Calculated properties

| Compound | Symmetry | Case | Method | Remark | Result |
|---|---|---|---|---|---|
| gaseous AcOEt | - | name: ethyl acetate | G0W0@ωB97X-D3(BJ)//ωB97X-D3(BJ) | not checked against measurements | binding energy of occupied level 14, counted from the highest, with levels of like energy grouped 21.2 eV; binding energy of occupied level 15, counted from the highest, with levels of like energy grouped 24.0 eV; binding energy of occupied level 16, counted from the highest, with levels of like energy grouped 25.2 eV; binding energy of occupied level 17, counted from the highest, with levels of like energy grouped 31.3 eV; binding energy of occupied level 18, counted from the highest, with levels of like energy grouped 33.8 eV |
| solid In2(C4H11OSi)2(CH2SiMe3)4 (C4H11OSi has SMILES C[Si](C)(C)C[O-], CH2SiMe3 has SMILES C[Si](C)(C)[CH2-]) | - | molecular crystal, space group P-1, 2 formula units per primitive cell, hypothetical packing copied from the Ga analogue | rev-vdW-DF2 | this method missed its lab check on differences between like compounds; melting and decomposition are ignored; this method overstates metal-organics' vapor pressures, on average over tenfold; a very soft mode may overstate the entropy and pressure; this functional's sublimation energies depend on the pseudopotentials | log10 VP (Pa, 25 °C) -8.1; log10 VP (Pa, 125 °C) -0.7; log10 VP (Pa, 175 °C) 1.7; log10 VP (Pa, 225 °C) 3.6; T_sub at a vapor pressure of 1 Torr 459 K |
| reaction Ru(EtCp)(dmpd)* + O* → Ru(dmpd)* + cyclo[C(CH2CH3)(O)CHCHCHCH]* on Ru(10-15) precovered with 5.9 O per nm² | - | 1.69 nm² cell, dmpd: 2,4-dimethylpentadienyl | harmonic transition-state theory on optB88-vdW//rev-vdW-DF2 | the same calculation in rev-vdW-DF2 missed its lab check on clean surfaces' barriers; the layer rearranges into a higher form than its reference, and a lower one may exist; the barrier may be far too high, as the path may not begin at the reactant's lowest pose; the search may have missed a lower arrangement of the layer; the barrier may be too low, as DFT didn't follow the whole path; DFT didn't follow the whole path; the saddle is mainly another motion than the bond's breaking; may be too fast, as any rise to the separated fragments isn't counted | log10 of the forward rate constant in s⁻¹ at 200 °C, per site at unit coverages -23.1; log10 of the forward rate constant in s⁻¹ at 300 °C, per site at unit coverages -16.9; log10 of the forward rate constant in s⁻¹ at 400 °C, per site at unit coverages -12.5 |
| short-circuited TiN(111)/AlN(0001)/TiN(111) capacitor with a wurtzite film and Ti-terminated electrodes | - | 8 cation planes thick, rock-salt TiN strained to fit the film, abrupt single-domain model, with 1/3 N added for each outermost cation at its top interface, polarized toward the top interface | LDA on r2SCAN+rVV10 geometries | not checked against measurements; includes any change in the interface's reconstruction | uncorrected reaction energy for N uptake by the stoichiometric interface from N2 at 0 K -2.23 eV per N added |
| amorphous In-Ga-Zn-O (In:Ga:Zn = 2:3:1) | - | O atom (of a hydroxyl; neighbours Ga at 1.87 Å (which has 4 O), Ga at 2.26 Å (5 O), In at 2.32 Å (6 O); H at 0.993 Å; 0.99 Å from the defect) at interstitial H (charge +1; as a hydroxyl; nearest metals Zn at 2.3 Å, Zn at 2.4 Å, Ga at 2.4 Å, Ga at 2.5 Å and In at 3.0 Å), broadened by 1 eV, energy scale aligned to the experimental peak of ZnO | r2SCAN with half a core hole | not checked against measurements; a learned potential made the glass | cross section at the 1st of 2 maxima in the O K-edge NEXAFS spectrum 0.81 Mb; absolute height of the 2nd of 2 peaks in the oxygen K-edge absorption spectrum 1.38 Mb |
| single He atom on free-standing 1H-MoSe2 (monolayer), O_Se substitutional defect on the upper face | - | - | transition-state theory on RPBE-D3(0) on r2SCAN+rVV10 geometries | not checked against measurements; rough, by a factor of ten or more; no tunnelling | log10(rate/s⁻¹) for single-pore barrier crossing from the gas (p = 1 bar, T = 25 °C) -77.2; log10(rate/s⁻¹) for single-pore barrier crossing from the gas (p = 1 bar, T = 400 °C) -30.5 |
| SiO2 on (110)-oriented Si | - | Si atom (bonded to 1 O at 1.64 Å and 3 Si at 2.34 to 2.38 Å; 3.2 Å from the defect's centre; 1.0 Å into the Si from the interface) at interstitial H (charge +1; 1.7 Å into the Si from the interface) in a stack | PBEsol ΔSCF on HSE06 geometries | atoms' shifts narrowly missed their lab check; one small model of the interface; the frozen core made Si's shifts 12% too large in test molecules | Si 2p chemical shift relative to the same atom in the absence of the defect 0.54 eV; initial-state component of the Si 2p CLS vs. the same atom in the defect-free cell 0.56 eV; Si 2p chemical shift due to final-state effects, relative to the same atom in the defect-free system -0.02 eV |
| surface reaction IrO(hfac)(ads) → IrO(ads) + hfac(ads) on Ir(100) | - | hfac: hexafluoroacetylacetonate | rev-vdW-DF2 | this method puts whole depositions too far uphill | energy change of the surface reaction, each species adsorbed on its own -1.10 eV |
| reaction Ni(tmeda)Cl* → NiCl* + tmeda* on Al-terminated NiAl(100) | - | tmeda: tetramethylethylenediamine | harmonic transition-state theory on r2SCAN+rVV10//rev-vdW-DF2 | the same calculation in rev-vdW-DF2 missed its lab check on barriers; no saddle was found on the path | log10 of the forward rate constant in s⁻¹ at 200 °C 7.6; log10 of the forward rate constant in s⁻¹ at 300 °C 8.8; log10 of the forward rate constant in s⁻¹ at 400 °C 9.6; log10 of the backward rate constant in site⁻¹ s⁻¹ at 300 °C and unit coverages 11.1 |
| 4H-carborundum | - | N-P pair (N(C)–P(Si)), 4H polytype, charge 0, Cs symmetry, local vibrational mode: the highest of 3, mostly of atoms other than the defect's P and N, in a phonon gap | r²SCAN | its lab check passed, but had no case like this | harmonic wavenumber 696 1/cm |
| amorphous In-Ga-Zn-O (In:Ga:Zn = 1:4:1) | - | O atom (bonded to 1 Ga and 2 Zn at 1.82 to 2.03 Å), defect-free, melt-quenched sample 5 | r²SCAN | such values missed their lab check; a learned potential made the glass | nuclear quadrupole coupling constant C_Q of ¹⁷O 4.66 MHz; asymmetry parameter η of the electric field gradient tensor 0.47 |
| ferroelectric lithium metaniobate | R3c, No. 161 | Rh incorporated on the Nb sublattice (Rh(Nb)), Δμ_i = 0 for all elements, relative to the elemental phases | HSE06 | a hybrid suits this metal reservoir poorly; not checked against measurements | defect formation energy at mid-gap 8.28 eV; favored charge state for the Fermi level at the gap center -2 e; formation energy in the +1 charge state with the Fermi level at the valence band maximum 7.44 eV; formation energy in the 0 charge state with the Fermi level at the valence band maximum 9.08 eV; formation energy in the -1 charge state with the Fermi level at the valence band maximum 11.07 eV; formation energy in the -2 charge state with the Fermi level at the valence band maximum 13.41 eV |
| amorphous Ga-Zn oxide (Ga:Zn = 5:1) | - | O atom (bonded to 3 Ga; 3.18 Å from the defect) at interstitial H (charge +1; as a hydroxyl; nearest metals Ga at 2.4 Å, Ga at 2.5 Å, Ga at 2.9 Å, Ga at 3.1 Å and Zn at 3.3 Å) | HSE06 on r2SCAN geometries | such values missed their lab check; a learned potential made the glass | nuclear quadrupole coupling constant C_Q of ¹⁷O 4.61 MHz |
| homogeneous gas-phase protolytic reaction between ZrClI3 and HI producing ZrI4 and HCl | - | - | CCSD(T)//ωB97X-D3(BJ) | the same calculation in ωB97M-V missed its lab check on activation energies; its basis overbinds saddles with such heavy atoms, so the barrier is probably too low | activation enthalpy ΔH‡ at 298 K for the singlet pathway from isolated reactants 32.2 kJ mol⁻¹ |
| h-BN | P63/mmc | C on B's site next to a vacancy of B, at the measured lattice, charge -2 | r²SCAN | such values missed their lab check | initial-state N 1s core-level binding energy shift relative to the pristine crystal for an atom 1.5 Å from the defect center -2.75 eV; initial-state N 1s core-level binding energy shift relative to the pristine crystal for an atom 1.7 Å from the defect center -3.16 eV; initial-state N 1s core-level binding energy shift relative to the pristine crystal for an atom 1.9 Å from the defect center -4.69 eV; initial-state N 1s core-level binding energy shift relative to the pristine crystal for an atom 2.5 Å from the defect center -1.52 eV; initial-state N 1s core-level binding energy shift relative to the pristine crystal for an atom 2.8 Å from the defect center -2.36 eV; initial-state N 1s core-level binding energy shift relative to the pristine crystal for an atom 3.0 Å from the defect center -2.06 eV |
| NiCp2 adsorbed on bare Mo(110) | - | coverage 0.89 × 10¹⁴ cm⁻², molecular state | r2SCAN+rVV10 | partly dissociated, with a bond stretched by over 18%; at best metastable, as a reacted form is lower in r2SCAN+rVV10 | net atoms-in-molecules (Bader) charge on the adsorbate -2.15 e |
| gas-phase dissociative ionization e⁻ + MoCp(OMe) → MoCp + OCH3⁺ (rearranged) + 2 e⁻ | - | - | CCSD(T)//ωB97X-D3(BJ) | not checked against measurements | 0 K thermochemical threshold energy 12.23 eV |
| nickel | Fm-3m, No. 225 | B trapped at a vacancy, ferromagnetic phase | r2SCAN on rescaled RPBE geometries | not checked against measurements; this functional tends to overestimate metals' moments | log₁₀ c_v for 50% B trapping at 100 °C (c_v in vacancies per host atom) -17.1; log₁₀ c_v for 50% B trapping at 400 °C (c_v in vacancies per host atom) -10.4; log₁₀ c_v for 50% B trapping at 800 °C (c_v in vacancies per host atom) -7.2 |
| beta-Ga2O3 | C2/m | Ca on Ga's site next to Sn on Ga's site, charge +1, spin 1/2, on the Ga site with 6 O at a mean 2.00 Å and the Ga site with 6 O at a mean 2.00 Å, about C1 symmetry | DD-PBE0 on HSE06 geometries | - | sum of Ca atomic spin populations 0.00 electrons; sum of Ga atomic spin populations -0.01 electrons; sum of O atomic spin populations 1.01 electrons; sum of Sn atomic spin populations 0.00 electrons |
| β-Si3N4(0001) (6.0 NH2/nm², 6.0 NH/nm²) after uptake of 0.7 HF/nm² | - | reaction HF(g) → HF(surface, split or whole), 1.50 nm^2 surface supercell | rev-vdW-DF2//r2SCAN+rVV10 | not checked against measurements | coverage-averaged reaction energy, 0 → this coverage -1.17 eV |
| a bilayer of GaSe-type GaInS2 (S-Ga-In-S from the bottom) on SnS2 in AbC CaaC stacking | - | sites lettered from the bottom, anions in capitals, strained to a common lattice | LDA | not checked against measurements | energy relative to AbC AbbA stacking 71.57 meV per unit cell; vertical distance between the nearest atomic planes of adjacent layers 3.672 Å; electrostatic potential jump from the vacuum below to the vacuum above -379.9 mV |
| amorphous Ga-Zn oxide (Ga:Zn = 1:1) | - | O atom (bonded to 2 Ga and 2 Zn; 2.67 Å from the defect) at interstitial H (charge -1; as H on metal; nearest metals Ga at 1.6 Å, Zn at 2.1 Å, Ga at 2.9 Å, Zn at 3.0 Å and Zn at 3.3 Å) | r²SCAN | such values missed their lab check; a learned potential made the glass; usually not the lowest form at this charge; the sign means little, as η is near 1 | nuclear quadrupole coupling constant C_Q of ¹⁷O -3.14 MHz; asymmetry parameter η of the electric field gradient tensor 0.95 |
| alpha-cristobalite SiO2 (101) surface carrying 4.9 × 10¹⁴ single silanols/cm² | - | band of the antisymmetric C-H stretch of CH3 bonded to N (the higher in wavenumber of 2 such; 2 modes per cell) at the reacting site before the step O-Hf(C5H5)(NMe2)(OH)* + H2O → O-Hf(C5H5)(OH)2* + HNMe2 (earlier: HfCp(NMe2)3 binds at O-H and loses NMe2 as HNMe2, then H2O replaces the grafted group's NMe2 with OH, releasing HNMe2), supercell cross-section 1.6 nm² | rev-vdW-DF2 | - | mean bond distance of the stretching bonds 1.101 Å |
| the gas-phase oxidative addition Ru(Me-amd)2(CO) + HI → RuH(Me-amd)2I(CO) | - | Me-amd: N,N'-dimethylacetamidinate | r2SCAN-D4//ωB97X-D3(BJ) | the same calculation in ωB97M-V missed its lab check on transition metals' reaction enthalpies; the path may end in a higher isomer of the product | 298 K reaction enthalpy -101.1 kJ mol⁻¹ |
| reaction Ru(EtCp)2* → Ru(cyclo[C(CHCH3)CHCHCHCH])(EtCp)* + H* on Al-terminated RuAl(100) precovered with 13.6 H per nm² | - | cell cross-section 1.61 nm^2 | harmonic transition-state theory on rev-vdW-DF2 | this method missed its lab check on clean surfaces' barriers; may be too fast, as any rise to the separated fragments isn't counted | log10 of the forward rate constant in s⁻¹ at 200 °C 1.6; log10 of the forward rate constant in s⁻¹ at 300 °C 3.5; log10 of the forward rate constant in s⁻¹ at 400 °C 4.8 |
| gaseous ZrCl3(dmae) | - | name: trichloro(2-dimethylaminoethoxo)zirconium | binary-encounter-Bethe (BEB) theory on G0W0 levels//ωB97X-D3(BJ) | not checked against measurements | Maxwellian EII rate coefficient at kT_e = 2 eV 5.5e-16 m³/s; Maxwellian EII rate coefficient at kT_e = 3 eV 5.2e-15 m³/s; Maxwellian EII rate coefficient at kT_e = 5 eV 3.7e-14 m³/s; Maxwellian EII rate coefficient at kT_e = 10 eV 2e-13 m³/s |
| Al3As4In | P-43m, No. 215 | Zr incorporated on the In sublattice (Zr(In)), ordered phase of the alloy | r2SCAN with HSE06 band edges + a polaron self-interaction correction | this method missed its lab check on levels | zero-phonon energy for hole capture at a centre of charge 0 1.41 eV; structural relaxation energy after a defect of charge 0 captures a hole 0.11 eV; 300 K emission peak width (FWHM) for capture of a VBM hole by the 0 charge state 0.18 eV |
| α-aluminium oxide | R-3c, No. 167 | C-Si pair (C(Al)–Si(Al)), charge -1, C1 symmetry, atom: the defect's C, with 2 O and 1 Si as neighbours | r²SCAN | - | on-site force constant along the stiffest axis (all other atoms fixed) 45.8 eV/Å²; middle eigenvalue of the on-site force-constant matrix with all other atoms held fixed 25.7 eV/Å²; self-force constant along the softest principal axis with the rest of the lattice frozen 17.8 eV/Å² |
| bilayer of GaSe-type GaInSe2 (Se-Ga-In-Se from the bottom) on ZrSe2 in AbC BccB stacking | - | stacking sequence read from the bottom up, capital letters denote anions, lattice-matched by strain | optB86b-vdW | not checked against measurements; sensitive to the choice of valence shells | energy relative to AbC AbbA stacking 23.28 meV per unit cell; vertical distance between the nearest atomic planes of adjacent layers 3.175 Å |
| monoclinic-phase WO3(001) with no adsorbates | - | reaction AlMe3 → AlMe2* + Me* (dissociative adsorption), periodic surface cell, 1.08 nm² | HSE06-D3(BJ)//r2SCAN+rVV10 | r2SCAN+rVV10 missed its lab check on barriers | relative energy of the transition state (zero = separated reactants) -0.37 eV; reverse reaction barrier measured from an intermediate 0.48 eV |
| one Se atom on free-standing graphene with a divacancy whose 4 rim atoms are replaced by O | - | - | rev-vdW-DF2 on r2SCAN+rVV10 geometries | r2SCAN+rVV10 missed the one such barrier measured; bonds of the sheet break open; partly strain, at r2SCAN+rVV10's lattice constant | relative energy ΔE at the permeation TS (vs. free atom) 0.58 eV |
| gas-phase reaction Ru(cyclo[CHCHCHCHN])(EtCp) + Si(NH2)4 → Ru(cyclo[CHCHCHCHN])(NH2) + Si(NH2)3(cyclo[C(CH2CH3)CHCHCHCH]) | - | second reactant: a molecular model of an amino group; surface modeled: silicon nitride | transition-state theory with Eckart tunneling on ωB97M-V//ωB97X-D3(BJ) | not checked against measurements | log10 of the reaction efficiency k/k_coll at 100 °C in the high-pressure limit -48.2; log10 of the reaction efficiency k/k_coll at 200 °C in the high-pressure limit -37.8; log10 of the reaction efficiency k/k_coll at 300 °C in the high-pressure limit -32.1; log10 of the reaction efficiency k/k_coll at 400 °C in the high-pressure limit -28.3 |